Calculated properties

spinel CdCr₂Se₄ (space group #227) by r2SCAN and HSE06 → highest polar longitudinal frequency 287 cm-1
TeO₂ (space group #46) by DFT (r2SCAN) → highest polar longitudinal frequency 816 cm-1
Ag₂HgSiS₄ (space group #121) by DFT (r2SCAN) → highest polar longitudinal frequency 523 cm-1
TlAs₂O₆ (space group #162) by DFT (r2SCAN) → highest polar longitudinal frequency 747 cm-1
Cd₃BeS₄ (space group #215) by DFT (r2SCAN) → highest polar longitudinal frequency 492 cm-1
AgBi₂VO₆ (space group #146) by DFT (r2SCAN) → highest polar longitudinal frequency 740 cm-1
YFeGe₂O₇ (space group #12) by r2SCAN+U and HSE06 → highest polar longitudinal frequency 898 cm-1
Ba₆TeSe₅ (space group #12) by r2SCAN and r2SCAN+rVV10 → highest polar longitudinal frequency 171 cm-1
Tl₂Mn(SO₄)₂·6H₂O (space group #14) by r2SCAN+U+rVV10 and HSE06 → highest polar longitudinal frequency 3508 cm-1
rock-salt CsCl by r2SCAN and r2SCAN+rVV10 → highest polar longitudinal frequency 161 cm-1; vs experimental value: CsCl (CsCl type, Pm-3m): zone-centre LO phonon = 165 cm⁻¹ (infrared reflectivity oscillator fit)
alpha-LaS2 (space group P21/c) by DFT (r2SCAN) → highest polar longitudinal frequency 298 cm-1
MgBe2Se3 (space group Cc) by DFT (r2SCAN) → highest polar longitudinal frequency 533 cm-1
CoCN₂ (space group #194) by r2SCAN and HSE06 → highest polar longitudinal frequency 2246 cm-1
ordered CdTe₀.₅Se₀.₅ (space group #156) by r2SCAN and r2SCAN+rVV10 → highest polar longitudinal frequency 196 cm-1; vs experimental value: CdTe0.5Se0.5 (alloy, wurtzite, P63mc): zone-centre LO phonon = 194 cm⁻¹ (single crystal, 300 K, CdSe-like mode, average of A1 and E1, far-infrared reflectivity)
Sr2GaGeN (space group P21/m) by DFT (r2SCAN) → highest polar longitudinal frequency 666 cm-1
orthorhombic-I ZrO₂ (space group #61) by DFT (r2SCAN) → highest polar longitudinal frequency 798 cm-1; vs experimental value: ZrO2 (fluorite, Fm-3m): zone-centre LO phonon = 680 cm⁻¹
Ba₃InRuIrO₉ (space group #186) by r2SCAN and HSE06 → highest polar longitudinal frequency 776 cm-1
RbH2PO4·H2O (space group P21/c) by DFT (r2SCAN) → highest polar longitudinal frequency 3704 cm-1
antifluorite Na2Se (space group Fm-3m) by r2SCAN and r2SCAN+rVV10 → highest polar longitudinal frequency 225 cm-1
AgSO3 (space group P21/c) by DFT (r2SCAN) → highest polar longitudinal frequency 1270 cm-1
Sr₄MnF₁₀ (space group #87) by r2SCAN+U and HSE06 → highest polar longitudinal frequency 402 cm-1
ZnCoGeO₄ (space group #91) by r2SCAN+U and HSE06 → highest polar longitudinal frequency 705 cm-1
Ba2CrS4 (space group Pnma) by r2SCAN+rVV10 and HSE06 → highest polar longitudinal frequency 487 cm-1
CaInBr₃ (space group #63) by r2SCAN and r2SCAN+rVV10 → highest polar longitudinal frequency 248 cm-1
ErSCl (space group #59) by r2SCAN and r2SCAN+rVV10 → highest polar longitudinal frequency 358 cm-1
FeW₃(PO₄)₆ (space group #1) by r2SCAN+U and HSE06 → highest polar longitudinal frequency 1291 cm-1
delafossite LaCuO₂ (space group #166) by DFT (r2SCAN) → highest polar longitudinal frequency 700 cm-1
RbIO₃ (space group #160) by DFT (r2SCAN) → highest polar longitudinal frequency 807 cm-1
AgFeF₅ (space group #15) by r2SCAN+U and HSE06 → highest polar longitudinal frequency 667 cm-1
CaH₄C₄O₆ (space group #20) by DFT (r2SCAN) → highest polar longitudinal frequency 3321 cm-1
Al(SeO₄)F (space group #15) by DFT (r2SCAN) → highest polar longitudinal frequency 1017 cm-1
Na₂CuP (space group #63) by DFT (r2SCAN) → highest polar longitudinal frequency 396 cm-1